Simulation summary

crystal, system, method, Wiberg bond order from B to the ligand's carboxyl O, Wiberg bond order from B to hydroxide
[B(C2O4)(OH)2]− in water, "tetrahedral, singlet, ligand bound by 2 carboxyl O; ligand, in any protonation state: oxalate", ωB97M-V/SMD//B3LYP-D4 with no outer waters, 0.60, 0.88